Computed values

reaction Cu(hfac)(vtms)* → Cu(vtms)* + hfac* on Al-terminated θ-CuAl2(001) precovered with 5.5 C2H5 per nm², 1.83 nm² cell, hfac: hexafluoroacetylacetonate, vtms: vinyltrimethylsilane, SiC5H12 / harmonic transition-state theory on RPBE//rev-vdW-DF2 (remark: the surface itself rearranges; it may split as it lands; the layer rearranges into a higher form than its reference, and a lower one may exist; no saddle was found on the path; may be too fast, as any rise to the separated fragments isn't counted; the reactant is unbound in this method, so this means little) / log₁₀ of the forward rate constant kf (s⁻¹) at 200 °C: -29.1 / log₁₀ of the forward rate constant kf (s⁻¹) at 300 °C: -22.0 / log₁₀ of the forward rate constant kf (s⁻¹) at 400 °C: -17.0
BH₃* → BH₂* + H* on acac-precovered Ir(111) (3.1 acac/nm²), 1.61 nm² cell, acac: acetylacetonate / harmonic transition-state theory on r2SCAN+rVV10//rev-vdW-DF2 (remark: the same calculation in rev-vdW-DF2 missed its lab check on clean surfaces' barriers; an adsorbed state may be short-lived; the layer has a lower arrangement that the search missed; the search may have missed a lower arrangement of the layer; no saddle was found on the path; further bonds break past the saddle) / log₁₀ of the forward rate constant kf (s⁻¹) at 200 °C: 10.6 / log₁₀ of the forward rate constant kf (s⁻¹) at 300 °C: 11.1 / log₁₀ of the forward rate constant kf (s⁻¹) at 400 °C: 11.6
the reaction HfHCpCl* → HfCpCl* + H* on Hf/N-terminated HfN(100) / harmonic transition-state theory on rev-vdW-DF2 (remark: this method missed its lab check on barriers) / log₁₀ of the forward rate constant kf (s⁻¹) at 200 °C: 2.9 / log₁₀ of the forward rate constant kf (s⁻¹) at 300 °C: 4.7 / log₁₀ of the forward rate constant kf (s⁻¹) at 400 °C: 6.0 / 300 °C reverse rate constant per site at unit coverages, log10(k/s⁻¹): 9.7
reaction Al(CH3CH(CH2)CH3)3I* → Al(CH3CH(CH2)CH3)2I* + CH3CH(CH2)CH3* on Al/Cu-terminated η2-CuAl(001) (axes b < c < a) / harmonic transition-state theory on rev-vdW-DF2 (remark: this method missed its lab check on barriers; no saddle was found on the path) / log₁₀ of the forward rate constant kf (s⁻¹) at 200 °C: 8.1 / log₁₀ of the forward rate constant kf (s⁻¹) at 300 °C: 9.2 / log₁₀ of the forward rate constant kf (s⁻¹) at 400 °C: 10.0 / 300 °C reverse rate constant per site at unit coverages, log10(k/s⁻¹): 1.6
bond scission of adsorbed CH₃CHCH₂ that gives CH₂CHCH₂* and H* on platinum (111) / harmonic transition-state theory on rev-vdW-DF2 (remark: this method missed its lab check on barriers) / log₁₀ of the forward rate constant kf (s⁻¹) at 200 °C: 5.8 / log₁₀ of the forward rate constant kf (s⁻¹) at 300 °C: 6.9 / log₁₀ of the forward rate constant kf (s⁻¹) at 400 °C: 7.8 / 300 °C reverse rate constant per site at unit coverages, log10(k/s⁻¹): 4.9 / log10 of the fraction of gas-phase collisions with the surface that lead to reaction at 300 °C: 0.0
conversion of adsorbed 1,3-cyclohexadiene into cyclo[CH₂CHCHCHCHCH]* and H* on Ru(0001) precovered with 4.9 C₂H₅/nm², 1.02 nm² cell, chd: 1,3-cyclohexadiene / harmonic transition-state theory on rev-vdW-DF2 (remark: this method missed its lab check on clean surfaces' barriers; the layer has a lower arrangement that the search missed; the layer rearranges into a higher form than its reference, and a lower one may exist; the search may have missed a lower arrangement of the layer; may be too fast, as any rise to the separated fragments isn't counted) / log₁₀ of the forward rate constant kf (s⁻¹) at 200 °C: 11.4 / log₁₀ of the forward rate constant kf (s⁻¹) at 300 °C: 11.7 / log₁₀ of the forward rate constant kf (s⁻¹) at 400 °C: 12.0
reaction CH₂CHCHCH* + O* → CH₂CHCCH* + OH* on the Rh(100) surface / harmonic transition-state theory on rev-vdW-DF2 (remark: this method missed its lab check on barriers) / log10 of the forward rate constant in s⁻¹ at 200 °C, per site at unit coverages: 0.7 / log10 of the forward rate constant in s⁻¹ at 300 °C, per site at unit coverages: 2.8 / log10 of the forward rate constant in s⁻¹ at 400 °C, per site at unit coverages: 4.3 / 300 °C reverse rate constant per site at unit coverages, log10(k/s⁻¹): -0.6
Co(CH₂CHCH₂)(CO)₃* → Co(CH₂CHCH)(CO)₃* + H* on Co/Si-terminated CoSi(100) with 2.6 preadsorbed N(CH₃)₂ per nm², lateral cell area: 1.56 nm² / harmonic transition-state theory on r2SCAN+rVV10//rev-vdW-DF2 (remark: the same calculation in rev-vdW-DF2 missed its lab check on clean surfaces' barriers; an adsorbed state may be short-lived; the slab's lower magnetic state isn't used; may be too fast, as any rise to the separated fragments isn't counted) / log₁₀ of the forward rate constant kf (s⁻¹) at 200 °C: 10.8 / log₁₀ of the forward rate constant kf (s⁻¹) at 300 °C: 11.3 / log₁₀ of the forward rate constant kf (s⁻¹) at 400 °C: 11.6
elementary step ZrBr₄(ads) + AlCl₃(ads) → AlBrCl₃(ads) + ZrBr₃(ads) on Al-terminated D0_23 ZrAl₃(110) / harmonic transition-state theory on r2SCAN+rVV10//rev-vdW-DF2 (remark: the same calculation in rev-vdW-DF2 missed its lab check on barriers; a lower path, on which other bonds change too, may exist; a reactant or product has no intact minimum) / log10 of the forward rate constant in s⁻¹ at 200 °C, per site at unit coverages: -12.6 / log10 of the forward rate constant in s⁻¹ at 300 °C, per site at unit coverages: -8.1 / log10 of the forward rate constant in s⁻¹ at 400 °C, per site at unit coverages: -5.0
Si₃H₈* → SiH₃SiH₂* + SiH₃* on the (111) face of NiSi, Ni/Si-terminated, with 8.6 CO nm⁻² preadsorbed, lateral cell area: 1.16 nm² / harmonic transition-state theory on r2SCAN+rVV10//rev-vdW-DF2 (remark: the same calculation in rev-vdW-DF2 missed its lab check on clean surfaces' barriers; the surface itself rearranges; the barrier may be too high, as the path starts above the reactants' lowest state; the layer rearranges into a higher form than its reference, and a lower one may exist) / log₁₀ of the forward rate constant kf (s⁻¹) at 200 °C: -26.3 / log₁₀ of the forward rate constant kf (s⁻¹) at 300 °C: -19.7 / log₁₀ of the forward rate constant kf (s⁻¹) at 400 °C: -15.1
fragmentation of adsorbed Al(CH₂CHCH₂)(CH₃) into Al(CH₂CHCH₂) and CH₃ adspecies on Al-terminated NiAl(100) / harmonic transition-state theory on optB88-vdW//rev-vdW-DF2 (remark: the same calculation in rev-vdW-DF2 missed its lab check on barriers) / log₁₀ of the forward rate constant kf (s⁻¹) at 200 °C: 7.1 / log₁₀ of the forward rate constant kf (s⁻¹) at 300 °C: 8.0 / log₁₀ of the forward rate constant kf (s⁻¹) at 400 °C: 8.6 / 300 °C reverse rate constant per site at unit coverages, log10(k/s⁻¹): 4.8
reaction Ni(CH2CHCH2)(Cp)* + O* → Ni(CH2CHCH2)* + cyclo[CH(O)CHCHCHCH]* on Ni(111) / harmonic transition-state theory on RPBE//rev-vdW-DF2 (remark: the path may rise further; a lower minimum lies just before the saddle; only an estimate, as no saddle converged) / log10 of the forward rate constant in s⁻¹ at 200 °C, per site at unit coverages: 7.7 / log10 of the forward rate constant in s⁻¹ at 300 °C, per site at unit coverages: 8.5 / log10 of the forward rate constant in s⁻¹ at 400 °C, per site at unit coverages: 9.0
dissociation of adsorbed NH₂ into NH* and H* on Si-terminated Mo₅Si₃(110) / harmonic transition-state theory on r2SCAN+rVV10//rev-vdW-DF2 (remark: the same calculation in rev-vdW-DF2 missed its lab check on barriers) / log₁₀ of the forward rate constant kf (s⁻¹) at 200 °C: 0.0 / log₁₀ of the forward rate constant kf (s⁻¹) at 300 °C: 2.3 / log₁₀ of the forward rate constant kf (s⁻¹) at 400 °C: 3.9 / 300 °C reverse rate constant per site at unit coverages, log10(k/s⁻¹): -0.7
reaction Rh(CH2CHCH2)(CO)2* → Rh(CH2CHCH)(CO)2* + H* on Si-terminated MnP-type RhSi(011) (axes b < a < c) precovered with 3.8 CH2CHCH2 per nm², lateral cell area: 1.58 nm² / harmonic transition-state theory on optB88-vdW//rev-vdW-DF2 (remark: the same calculation in rev-vdW-DF2 missed its lab check on clean surfaces' barriers; the layer has a lower arrangement that the search missed; the barrier may be far too high, as the path may not begin at the reactant's lowest pose; the barrier may be too low, as DFT didn't follow the whole path; may be too fast, as any rise to the separated fragments isn't counted) / log₁₀ of the forward rate constant kf (s⁻¹) at 200 °C: 1.9 / log₁₀ of the forward rate constant kf (s⁻¹) at 300 °C: 4.1 / log₁₀ of the forward rate constant kf (s⁻¹) at 400 °C: 5.7
surface reaction HCOOH(ad) → CHOH(ad) + O(ad) on ethylbenzene-modified Mo(321) (1.2 molecules nm⁻²), 1.67 nm² cell, PhEt: ethylbenzene / harmonic transition-state theory on RPBE//rev-vdW-DF2 / log₁₀ of the forward rate constant kf (s⁻¹) at 200 °C: 8.9 / log₁₀ of the forward rate constant kf (s⁻¹) at 300 °C: 9.6 / log₁₀ of the forward rate constant kf (s⁻¹) at 400 °C: 10.1 / 300 °C reverse rate constant per site at unit coverages, log10(k/s⁻¹): -2.0
elementary step SiH₃Cl(ads) → SiH₃(ads) + Cl(ads) on CsCl-structured RuSi(110) terminated by both Ru and Si, at PF₃ precoverage of 3.1 nm⁻², lateral cell area: 0.97 nm² / harmonic transition-state theory on rev-vdW-DF2 (remark: this method missed its lab check on clean surfaces' barriers; it may split as it lands; the barrier may be too high, as the path starts above the reactants' lowest state) / log₁₀ of the forward rate constant kf (s⁻¹) at 200 °C: 4.9 / log₁₀ of the forward rate constant kf (s⁻¹) at 300 °C: 6.3 / log₁₀ of the forward rate constant kf (s⁻¹) at 400 °C: 7.2